Rh₂S₆Sr (No. 162) / WC / DOS within ~0.2 eV of E_F 0.433 states/eV per atom
Na₂Sb₂Th (No. 164), shear strain of +1.5% between the [11̄00] and [112̄0] directions / HISS (remark: doubtful: the k-points may have missed a band edge, or a crossing of bands) / theoretical minimum vertical band gap 1.730 eV